HfZrO$_4$ [Pc], oxygen–oxygen complex (O$_{\mathrm{i}}$–O$_{\mathrm{i}}$), polar orthorhombic phase, Hf and Zr in alternate (001) planes, charge +1, spin 1/2, about C1 symmetry, nucleus: O with 1 O at 1.32 Å, 1 Zr at 2.18 Å and 1 Hf at 2.19 Å, part of the defect and with the most spin; hybrid DFT (HSE06) (remark: this charge is never the stable one); isotropic hyperfine parameter a for ¹⁷O -47.6 MHz; uniaxial hyperfine constant b of the oxygen-17 nucleus (A∥ = a + 2b) -94.2 MHz; Voronoi spin population of the atom 0.519 electrons; s contribution to the site's PAW-sphere spin magnetisation 0.009 electrons; spin-up minus spin-down p occupation in the atom's PAW sphere 0.451 electrons
α-Al$_2$O$_3$ [R$\bar{3}$c], aluminum self-interstitial, charge +2, spin 1/2, about C3 symmetry, nucleus: O with 4 Al at 1.77 to 2.11 Å, 1.77 Å from the atom with the most spin, mean of 3 alike; r²SCAN on HSE06 geometries (remark: this charge is never the stable one; in a test radical the isotropic part was over 25% off the all-electron value); isotropic hyperfine parameter a for ¹⁷O -16.1 MHz; uniaxial hyperfine constant b of the oxygen-17 nucleus (A∥ = a + 2b) -2.29 MHz
wurtzite ZnO [P63mc], As on O's site, charge +1, spin 1, about C1 symmetry, nucleus: O with 4 Zn at 1.92 to 1.99 Å, 3.31 Å from the atom with the most spin; hybrid DFT (HSE06); isotropic hyperfine parameter a for ¹⁷O -7.78 MHz; uniaxial hyperfine constant b of the oxygen-17 nucleus (A∥ = a + 2b) -4.09 MHz; ¹⁷O nuclear quadrupole coupling e²Qq/h -1.10 MHz; quadrupole asymmetry parameter 0.16; Voronoi spin population of the atom 0.047 electrons; s contribution to the site's PAW-sphere spin magnetisation 0.002 electrons
monoclinic ZrO$_2$, interstitial carbon atom, charge -1, spin 1/2, about C1 symmetry, nucleus: O with 3 Zr at 2.06 to 2.10 Å, 3.58 Å from the atom with the most spin; r²SCAN on HSE06 geometries (remark: this charge is never the stable one; in a test radical the isotropic part was over 25% off the all-electron value); isotropic hyperfine parameter a for ¹⁷O -5.88 MHz; uniaxial hyperfine constant b of the oxygen-17 nucleus (A∥ = a + 2b) -3.10 MHz
baddeleyite-type HfO$_2$, manganese incorporated on the hafnium sublattice, charge -2, spin 5/2, about C1 symmetry, nucleus: O with 2 Hf at 1.98 to 2.05 Å and 1 Mn at 2.11 Å, 2.11 Å from the atom with the most spin; r²SCAN on HSE06 geometries (remark: in a test radical the isotropic part was over 25% off the all-electron value); isotropic hyperfine parameter a for ¹⁷O -8.91 MHz; uniaxial hyperfine constant b of the oxygen-17 nucleus (A∥ = a + 2b) -1.06 MHz
MgO [Fm$\bar{3}$m], oxygen self-interstitial, charge +1, spin 1/2, about C2h symmetry, nucleus: O with 6 Mg at 2.09 to 2.17 Å, 2.43 Å from the atom with the most spin, mean of 2 alike; DD-PBE0 on HSE06 geometries; isotropic hyperfine parameter a for ¹⁷O -6.52 MHz; uniaxial hyperfine constant b of the oxygen-17 nucleus (A∥ = a + 2b) -5.97 MHz; ¹⁷O nuclear quadrupole coupling e²Qq/h -0.54 MHz; Voronoi spin population of the atom 0.033 electrons
beta-Ga$_2$O$_3$ [C2/m], fluorine–carbon complex (F$_{\mathrm{O}}$–C$_{\mathrm{O}}$), charge 0, spin 1/2, on the O site with 3 Ga at a mean 1.91 Å and the O site with 3 Ga at a mean 1.87 Å, about C1 symmetry, nucleus: O with 3 Ga at 1.87 to 1.93 Å, 3.04 Å from the atom with the most spin; PBEsol on HSE06 geometries (remark: this charge is never the stable one); isotropic hyperfine parameter a for ¹⁷O -5.92 MHz; uniaxial hyperfine constant b of the oxygen-17 nucleus (A∥ = a + 2b) -2.53 MHz; ¹⁷O nuclear quadrupole coupling e²Qq/h 4.91 MHz; Voronoi spin population of the atom 0.014 electrons
α-quartz SiO$_2$, vacancy–germanium complex (V$_{\mathrm{O}}$–Ge$_{\mathrm{Si}}$), charge -1, spin 1/2, about C1 symmetry, nucleus: O with 1 Si at 1.57 Å and 1 Ge at 1.87 Å, 1.87 Å from the atom with the most spin; hybrid DFT (HSE06) (remark: a lower, rearranged state exists); isotropic hyperfine parameter a for ¹⁷O -149 MHz; uniaxial hyperfine constant b of the oxygen-17 nucleus (A∥ = a + 2b) -13.3 MHz; ¹⁷O nuclear quadrupole coupling e²Qq/h -5.08 MHz; quadrupole asymmetry parameter 0.36; Voronoi spin population of the atom 0.097 electrons; s contribution to the site's PAW-sphere spin magnetisation 0.016 electrons
α-quartz GeO2 [P3121], vacancy of O next to interstitial H, charge 0, spin 1/2, about C1 symmetry, nucleus: O with 2 Ge at 1.72 to 1.81 Å, 1.81 Å from the atom with the most spin; r²SCAN on HSE06 geometries (remark: this charge is never the stable one; in a test radical the isotropic part was over 25% off the all-electron value); isotropic hyperfine parameter a for ¹⁷O -39.1 MHz; uniaxial hyperfine constant b of the oxygen-17 nucleus (A∥ = a + 2b) -11.4 MHz
wurtzite AlN, vacancy–oxygen complex (V$_{\mathrm{N}}$–O$_{\mathrm{N}}$), charge -1, spin 1/2, about Cs symmetry, nucleus: O with 3 Al at 1.81 to 1.89 Å, part of the defect, 2.54 Å from the atom with the most spin; DD-PBE0 on HSE06 geometries; isotropic hyperfine parameter a for ¹⁷O -1.92 MHz; uniaxial hyperfine constant b of the oxygen-17 nucleus (A∥ = a + 2b) -0.56 MHz; ¹⁷O nuclear quadrupole coupling e²Qq/h 2.70 MHz; Voronoi spin population of the atom 0.010 electrons
anatase TiO$_2$ [I4$_1$/amd], vacancy–vacancy complex (V$_{\mathrm{Ti}}$–V$_{\mathrm{O}}$), charge -1, spin 1/2, about Cs symmetry, nucleus: O with 3 Ti at 1.94 to 1.98 Å, 2.65 Å from the atom with the most spin, mean of 2 alike; PBEsol on HSE06 geometries (remark: this charge is never the stable one); isotropic hyperfine parameter a for ¹⁷O -9.01 MHz; uniaxial hyperfine constant b of the oxygen-17 nucleus (A∥ = a + 2b) -10.9 MHz; ¹⁷O nuclear quadrupole coupling e²Qq/h -1.08 MHz; Voronoi spin population of the atom 0.069 electrons
antiferrodistortive SrTiO$_3$, titanium-site vacancy, charge -3, spin 1/2, about C1 symmetry, nucleus: O with 2 Ti at 1.97 to 2.07 Å and 3 Sr at 2.70 to 2.80 Å, 2.33 Å from the atom with the most spin; DD-PBE0 on HSE06 geometries (remark: this charge is never the stable one; some of the distortion may be the host's own); isotropic hyperfine parameter a for ¹⁷O -44.2 MHz; uniaxial hyperfine constant b of the oxygen-17 nucleus (A∥ = a + 2b) -46.7 MHz; ¹⁷O nuclear quadrupole coupling e²Qq/h -4.43 MHz; Voronoi spin population of the atom 0.290 electrons
cubic In$_2$O$_3$, vacancy–zinc complex (V$_{\mathrm{In}}$–Zn$_{\mathrm{In}}$), charge -1, spin 1/2, on the In site with 6 O at a mean 2.18 Å and the In site with 6 O at a mean 2.19 Å, about C1 symmetry, nucleus: O with 4 In at 2.16 to 2.26 Å, 3.62 Å from the atom with the most spin; hybrid DFT (HSE06); isotropic hyperfine parameter a for ¹⁷O -4.80 MHz; uniaxial hyperfine constant b of the oxygen-17 nucleus (A∥ = a + 2b) -2.76 MHz; ¹⁷O nuclear quadrupole coupling e²Qq/h -1.11 MHz; quadrupole asymmetry parameter 0.54; Voronoi spin population of the atom 0.014 electrons; s contribution to the site's PAW-sphere spin magnetisation 0.001 electrons
sinoite (Si$_2$N$_2$O), oxygen-on-nitrogen antisite, charge 0, spin 1/2, about C1 symmetry, nucleus: O with 2 Si at 1.62 to 1.63 Å, 4.4 Å from the atom with the most spin; r²SCAN on HSE06 geometries (remark: this charge is never the stable one; in a test radical the isotropic part was over 25% off the all-electron value); isotropic hyperfine parameter a for ¹⁷O -5.62 MHz; uniaxial hyperfine constant b of the oxygen-17 nucleus (A∥ = a + 2b) -0.84 MHz
InGaZnO$_4$ [P2/m], cobalt incorporated on the gallium sublattice, Ga and Zn ordered in rows, charge 0, spin 2, about Cs symmetry, nucleus: O with 1 Co at 1.87 Å, 1 Ga at 1.89 Å and 1 Zn at 2.01 Å, 1.87 Å from the atom with the most spin, mean of 2 alike; hybrid DFT (HSE06); isotropic hyperfine parameter a for ¹⁷O -16.6 MHz; uniaxial hyperfine constant b of the oxygen-17 nucleus (A∥ = a + 2b) -3.33 MHz; ¹⁷O nuclear quadrupole coupling e²Qq/h 4.58 MHz; quadrupole asymmetry parameter 0.37; Voronoi spin population of the atom 0.190 electrons; s contribution to the site's PAW-sphere spin magnetisation 0.009 electrons
hexagonal La2O3 [P-3m1], C on O's site, charge -1, spin 1/2, on the O site with 6 La at a mean 2.73 Å, about D3d symmetry, nucleus: O with 4 La at 2.35 to 2.48 Å, 4.6 Å from the atom with the most spin, mean of 6 alike; PBEsol on HSE06 geometries; isotropic hyperfine parameter a for ¹⁷O 0.33 MHz; uniaxial hyperfine constant b of the oxygen-17 nucleus (A∥ = a + 2b) -0.13 MHz; ¹⁷O nuclear quadrupole coupling e²Qq/h -0.59 MHz; Voronoi spin population of the atom 0.000 electrons